With PET-MAD-S 1.6 (machine-learned potential), we obtain for chalcopyrite CuInTe₂ (+1.5% biaxial strain in the (110) plane) a strain energy per atom of 3.778 meV per atom and an average in-plane stress (tensile positive) of 1.276 GPa. With PBEsol, we obtain for wurtzite InN (P6₃mc, no. 186) (-1.5% biaxial strain in the (0001) plane) a strain energy per atom of 5.932 meV per atom and an average in-plane stress (tensile positive) of -3.943 GPa.